Computed values

Cu6PtGa (P4/mmm), (110) plane strained biaxially by -3%; GGA-PBEsol; N(E) within ~0.2 eV of E_F 0.360 states/eV per atom
ScGaO3 (C2/m), (010) plane strained biaxially by -1.2%; GGA-PBE; strain energy 3.307 meV per atom; mean biaxial stress (tension positive) -3.353 GPa
ordered InP0.75As0.25 (Amm2); r²SCAN; lowest optical phonon frequency at Γ (imaginary shown as negative) 48.65 cm-1
ZnSnO2 (P4mm); HSE06@PBE; calculated smallest valence-to-conduction band gap at the same k-point 2.427 eV
sodium iron arsenide (P4/nmm), uniaxially strained by -1% along [001]; PET-OMat-S (machine-learned potential); cell volume per atom 18.0 Å3/atom
B2 CoAl (Pm-3m); MEAM (force field); cell volume per atom 11.7 Å3/atom
CsKPdBr4 (Pmmm), [100]–[010] shear strain: +6.75%; GGA-PBE; strain energy 1.971 meV per atom; τ 0.234 GPa
Zr2Sn2S7Se (P3m1), under 1 GPa pressure; HSE06@PBE; calculated E_gap 1.25 eV
In3GaAl2N6 (Cm), -3% uniaxial strain along [100], other dimensions held; r²SCAN; calculated smallest valence-to-conduction band gap at the same k-point 1.142 eV
ordered SnS0.5Se1.5 (C2/m), (100) plane strained biaxially by +1%; PBEsol+D3 (remark: doubtful); hole conductivity effective mass (directional harmonic mean) 0.547 m0
Cd2AsBr (R3m), at the lattice parameters of Cd2AsI; PBE+D3(BJ); avg. NN distance r_NN 2.665 angstrom; average Br-site bond length (3 nearest neighbors) 2.923 angstrom
spinel ZnFe2O4 (Fd-3m), spins ferromagnetic; GGA-PBEsol (remark: doubtful); magnetic moment per atom 1.06 μB/atom
MnCr2TiO6 (R3); PET-OMat-S (machine-learned potential); second-order elastic constant C44 82.71 GPa; VRH Poisson's ratio 0.292; isotropic aggregate V_P 7.815 km s⁻¹; transverse acoustic velocity v_T in polycrystalline form 4.234 km s⁻¹; Debye temperature Θ_D from the average sound velocity 637.8 K
ordered Si0.75Ge0.25O2 (Pmmm); r²SCAN; electron effective mass 0.45 m0
Ti2CN (R-3m); r²SCAN (remark: doubtful: it includes the strain energy of another functional's geometry); formation energy per atom -1.52 eV/atom
spinel cobalt chromite (Fd-3m); optB88-vdW; largest local magnetic moment (spin contribution) 2.672 Bohr magnetons
33R-silicon carbide, uniaxially strained by -2% along [1-100]; PET-OMat-S (machine-learned potential); strain energy 6.032 meV per atom; applied uniaxial stress (σ > 0 for tension) -9.275 GPa
CoPdCu (P-3m1), +1.5% biaxial strain in (0001), no Poisson relaxation; LAK; magnetic moment per atom 0.72 μB/atom
spinel CdY2Se4 (Fd-3m); r²SCAN; hole conductivity effective mass (directional harmonic mean) 0.420 m0
h-BN (P63/mmc), -1.6% uniaxial strain along [1-100]; SCAN; electron effective mass 0.53 m0
NiPS3 (C2/m), +1.5% biaxial strain in the (001) plane, other dimensions held; LDA+U; magnetic moment per atom 0.00 μB/atom
cubic perovskite strontium titanate; DFT-LDA; formation energy per atom -3.60 eV/atom [measured: formation enthalpy = -1684 kJ/mol, or -3.491 eV/atom (cubic)]
Mn2PtNi5 (P4/mmm), -1% uniaxial strain along [100]; GGA-PBEsol; cell volume per atom 11.4 Å3/atom
TaMoS3Se (P3m1), (0001) plane strained biaxially by -1%; PBE+D3(BJ); strain along the (0001) plane normal 0.293 %
cubic perovskite YAlO3 (Pm-3m); SevenNet-0+D3(BJ) (machine-learned potential); Debye temperature Θ_D from the average sound velocity 707.1 K
KCr4O8 (I4/m); r²SCAN; largest local magnetic moment (spin contribution) 2.440 Bohr magnetons
Zr2TiPtSi4 (Pm); GGA-PBE; cell volume per atom 16.3 Å3/atom
BaCaZr2O6 (P4/mmm); rigid-ion Morse (force field); cell volume per atom 14.4 Å3/atom
In2AuP3 (P3m1); GGA-PBEsol; cell volume per atom 23.6 Å3/atom
YSc2InN4 (R-3m), -2.4% uniaxial strain along [0001]; r²SCAN; electron effective mass 0.42 m0
HfZrNb2Si4 (Pmmm), under 6 GPa pressure; GGA-PBEsol; lattice parameter along the a axis 3.662 angstrom; b lattice parameter 4.552 angstrom; lattice constant c 7.529 angstrom; ρ_calc 7.514 g/cm³; avg. NN distance r_NN 2.605 angstrom; shortest Si–X distance (X in the first shell) 2.582 angstrom
TaCrC2 (R-3m); LAK (remark: doubtful: it includes the strain energy of another functional's geometry); formation energy per atom -0.16 eV/atom